DFT results

A Ga atom (bonded to 5 O; 2.48 Å from the defect) at an O vacancy holding two H (charge +2; as one H on metal and a hydroxyl; the missing O was bonded to 2 Ga and 1 Zn; nearest metals Zn at 1.7 Å, Ga at 1.8 Å, Ga at 3.1 Å, Ga at 3.3 Å and Ga at 3.3 Å) in non-crystalline Ga-Zn oxide of metal composition Ga:Zn = 2:1 was studied in r2SCAN (remark: not checked against measurements; a learned potential made the glass; includes a lasting rearrangement of the glass; without the cell's charged background, about 0.2 eV higher per unit of positive charge; with the core hole its sign may differ), where its initial-state gallium 1s core-electron binding energy minus its mean value in the film without defects equals 0.91 eV and its initial-state Ga 1s core-level shift (CLS) from the same atom's binding energy in the pristine structure equals 0.46 eV.
A Ga atom (bonded to 6 O; 3.70 Å from the defect) at interstitial H (charge -1; as H on metal; nearest metals Ga at 1.6 Å, Ga at 2.8 Å, Ga at 2.9 Å, Ga at 3.0 Å and Ga at 3.2 Å) in non-crystalline Ga$_2$O$_3$ was studied in r2SCAN (remark: not checked against measurements; a learned potential made the glass; usually not the lowest form at this charge; without the cell's charged background, about 0.2 eV higher per unit of positive charge; with the core hole its sign may differ), where its initial-state gallium 1s core-electron binding energy minus its mean value in the film without defects equals -0.03 eV and its initial-state Ga 1s core-level shift (CLS) from the same atom's binding energy in the pristine structure equals -0.34 eV.
A Ga atom (bonded to 4 O; to 5 O without the defect; 2.19 Å from the defect) at an O vacancy holding one H (charge +1; as H on metal; the missing O was bonded to 3 Ga; nearest metals Ga at 1.7 Å, Ga at 1.9 Å, Ga at 2.2 Å, In at 3.2 Å and Ga at 3.7 Å) in non-crystalline In-Ga oxide of metal composition In:Ga = 1:2 was studied in r2SCAN (remark: not checked against measurements; a learned potential made the glass; includes a lasting rearrangement of the glass; without the cell's charged background, about 0.2 eV higher per unit of positive charge; with the core hole its sign may differ), where its initial-state gallium 1s core-electron binding energy minus its mean value in the film without defects equals 0.33 eV and its initial-state Ga 1s core-level shift (CLS) from the same atom's binding energy in the pristine structure equals 0.46 eV.
Within r2SCAN, a Ga atom (bonded to 5 O; 3.70 Å from the defect) at interstitial H (charge +1; as a hydroxyl; nearest metals Ga at 2.4 Å, Ga at 2.5 Å, Ga at 2.7 Å, Ga at 3.1 Å and Ga at 3.4 Å) in non-crystalline Ga-Zn oxide of metal composition Ga:Zn = 5:1 (remark: not checked against measurements; a learned potential made the glass; includes a lasting rearrangement of the glass; without the cell's charged background, about 0.2 eV higher per unit of positive charge; with the core hole its sign may differ) is found to have an initial-state gallium 1s core-electron binding energy minus its mean value in the film without defects of 0.12 eV and an initial-state Ga 1s core-level shift (CLS) from the same atom's binding energy in the pristine structure of 0.00 eV.